Calculated properties

DFT (r2SCAN) predicts that Mo at the Nb position in niobium gallium carbide MAX phase (1 in 16) has a ΔE_sub of 0.93 eV.
SevenNet-l3i5 (machine-learned potential) gives O at the N position in Zr₃InN₂ in P6₃/mmc (1 in 12) a ΔE_sub of -1.38 eV.
AM05 predicts that Ba at the Sr position in SrAuAg in Pnma (1 in 8) (remark: doubtful: it includes the strain energy of another functional's geometry) has a ΔE_sub of 0.13 eV.
DFT (LDA) predicts that Cu substituting for Mg (next to 8 Mg and 6 Zn) in Mg4Zn3 in R-3 (1 in 16) (remark: doubtful: it includes the strain energy of another functional's geometry) has a ΔE_sub of -0.26 eV.
r²SCAN+D3(BJ)-ATM gives V substituting for W (site 3 of 3) in Ti5W3C4 in R3m (1 in 12) a ΔE_sub of -0.52 eV.
MACE-MPA-0 (machine-learned potential) gives Ti at the Si position in CaF2-type nickel disilicide (1 in 16) a ΔE_sub of -0.74 eV.
DFT (r2SCAN) gives Si at the Al position in Ag₄Zn₂Al in Cmmm (1 in 4) (remark: doubtful) a ΔE_sub of 0.69 eV.
DFT (PBEsol) predicts that Sn substituting for Ga (site 5 of 7) in Ga7P3As3Sb in R3m (1 in 21) (remark: doubtful: it relaxed to a cell whose proportions differ from the given one's by over 8%) has a ΔE_sub of 1.29 eV.
r²SCAN+SOC gives Sn at the Ca position in orthorhombic calcium metagermanate perovskite (1 in 8) a ΔE_sub of 6.03 eV.
PET-OMat-S (machine-learned potential) gives In substituting for Al in GaAlB2As4 in Amm2 (1 in 4) a ΔE_sub of 1.08 eV.
DFT (r2SCAN) gives Ni at the Pt position in LaPtAuGa₂ in Cmme (1 in 6) a ΔE_sub of 1.35 eV.
DFT (PBEsol) predicts that a substitutional Zn impurity in manganese (Mn) in Fm3̄m (1 in 27) has a ΔE_sub of 0.37 eV.
DFT (PBEsol) gives Hg at the Ga position (next to 5 Ga, 1 Sn and 6 Ti) in Ti₄Ga₅Sn in P4/m (1 in 15) a ΔE_sub of 0.83 eV.
r²SCAN+D3(BJ) gives P at the Se position in Hf₂SnS₄Se₂ in P3̄m1 (1 in 8) a ΔE_sub of 1.85 eV.
DFT (r2SCAN) predicts that Cu at the Ge position in tungsten digermanide (WGe₂) in I4/mmm (1 in 18) (remark: doubtful: it includes the strain energy of another functional's geometry) has a ΔE_sub of 0.47 eV.
DFT (PBEsol) predicts that Cd at the Au position (5-fold site) in LaAu₃In₄ in P4/mmm (1 in 12) has a ΔE_sub of 0.69 eV.
hybrid DFT (HSE06) predicts that Ca at the Sr position (6-fold site) in tristrontium silicate (Sr₃SiO₅) in P4/ncc (1 in 12) has a ΔE_sub of -0.16 eV.
DFT (r2SCAN) gives Zn at the Sn position (next to 2 Ag and 5 Au) in Au₇AgIn₆Sn₂ in Pmm2 (1 in 4) a ΔE_sub of -0.08 eV.
DFT (LDA) gives P substituting for Se (site 5 of 5) in In3Ga5Se5S3 in P3m1 (1 in 15) (remark: doubtful: it includes the strain energy of another functional's geometry) a ΔE_sub of 1.84 eV.
PET-OMat-S (machine-learned potential) gives Ge at the B position in rubidium tetracyanoborate (RbBC₄N₄) in I4₁/a (1 in 4) (remark: doubtful: the cell's symmetry or starting geometry may have kept it from a lower structure) a ΔE_sub of 3.29 eV.
hybrid DFT (HSE06) gives Cu at the Mn position in CsLiMnTe₂ in I4̄m2 (1 in 5) (remark: not the ground state; doubtful: it includes the strain energy of another functional's geometry) a ΔE_sub of 1.93 eV.
r²SCAN+SOC gives Ga at the Pb position in Ca₅Pb₃ in P6₃/mcm (1 in 12) (remark: doubtful: it includes the strain energy of another functional's geometry) a ΔE_sub of 0.94 eV.
DFT (PBEsol) gives Cu at the Ir position in TaIrNiZn in I4̄m2 (1 in 8) a ΔE_sub of 1.60 eV.
hybrid DFT (HSE06) predicts that Si at the P position in In₃GaPSb₃ in P1 (1 in 4) (remark: doubtful) has a ΔE_sub of 1.51 eV.
r²SCAN+SOC predicts that Ga at the Hg position (next to 4 Te) in CdHg₂STe₂ in Imm2 (1 in 10) (remark: doubtful: it includes the strain energy of another functional's geometry) has a ΔE_sub of 0.14 eV.
SevenNet-l3i5 (machine-learned potential) predicts that In at the Al position (site 4 of 4) in Ga₄Al₄As₇Sb in Cm (1 in 8) has a ΔE_sub of 0.59 eV.
DFT (PBEsol) predicts that S at the N position in SrTaNO₂ in I4cm (1 in 8) has a ΔE_sub of 0.20 eV.
hybrid DFT (HSE06) predicts that Pb at the Si position in Zr₆FeSi₂ in P31m (1 in 6) (remark: doubtful: the cells may differ in a second way, such as a distortion that only some of them made, so their differences needn't come from the stated change) has a ΔE_sub of 0.78 eV.
r²SCAN+SOC predicts that Hf at the Zr position (14-fold site) in MgZr₆N in P1̄ (1 in 18) (remark: doubtful: it includes the strain energy of another functional's geometry) has a ΔE_sub of 0.11 eV.
DFT (PBEsol) predicts that Hg at the Al position (15-fold site) in Fe₃Al₂Si₃ in P1̄ (1 in 8) has a ΔE_sub of 2.17 eV.
DFT (r2SCAN) gives Ca substituting for Sc in AlB2-type ScB2 in P6/mmm (1 in 8) a ΔE_sub of 2.75 eV.
PET-OMat-S (machine-learned potential) predicts that Bi at the Se position (4-fold site) in Cr₄TiSe₈ in P3̄m1 (1 in 16) has a ΔE_sub of 1.59 eV.